Computed values

When Ru growth on Ru(0001) by thermal ALD with dicarbonyl(cyclopentadienyl)(methyl)ruthenium(II) followed by O2 (doses: 10 Pa for 2 s then 100 Pa for 10 s, with 5 s purges) is calculated with a mean-field microkinetic model on RPBE//rev-vdW-DF2 (worse than guessing on published processes) (remark: this model missed its lab check; the model has no sink for the precursor's carbon, so any that stays limits growth; no growth of Ru; that may be false, as this functional puts deposition too far uphill), the net Ru growth per cycle (400 °C) is -0.14 atoms/nm².
We ran a mean-field microkinetic model on rev-vdW-DF2 (worse than guessing on published processes) on thermal ALD of RuSi using Ru3(CO)12 followed by SiH3CH3 on Ru/Si-terminated CsCl-type RuSi(110) (doses: 10 Pa for 2 s then 100 Pa for 10 s, with 5 s purges) (remark: this model missed its lab check; growth from the precursor alone may be false; the model has no sink for the precursor's carbon, so any that stays limits growth; saturation is unsure, as dense layers rebuild the surface; no growth of RuSi, with solid C favoured; that may be false, as this functional puts deposition too far uphill; not yet steady) and found that its net Ru growth per cycle (200 °C) is 0.00 atoms/nm², its net Si growth per cycle (200 °C) is 0.0055 atoms/nm², its net Ru growth per cycle (300 °C) is 0.00 atoms/nm² and its net Si growth per cycle (300 °C) is 0.00 atoms/nm².